| Formula | Space group | System | Method | Remark | Result |
|---|---|---|---|---|---|
| O7ScTi2Y | C2, No. 5 | - | GGA-PBEsol | - | hole mass (harmonic mean over directions) 1.633 m_e |
| PbZrO3 | Pnma | - | GGA-PBE | - | calculated smallest direct gap 2.666 eV |
| INTa | - | sheet | DFT-LDA | - | calculated band gap 0.00 eV |
| GeO8Si2Zr | Imm2, No. 44 | - | WC | doubtful: it includes the strain energy of another functional's geometry | formation energy -2.52 eV/atom |
| AlBi2FeO6 | R3, No. 146 | +2.4% uniaxial deformation along [1-100] | GGA-PBE | not the ground state | volume 12.5 Å³/atom |
| In2GaSb3 | P3m1 | -1% uniaxial strain along [0001] | GGA-PBEsol | - | volume 32.5 Å³/atom |
| NbO6Sr2Ti | P4/mmm, No. 123 | - | DFT-LDA | doubtful: it includes the strain energy of another functional's geometry | formation energy -3.41 eV/atom |
| Na2SrGeS4 | I-42m | -3% uniaxial strain along [001] | r2SCAN meta-GGA | - | mean transverse strain 0.782 % |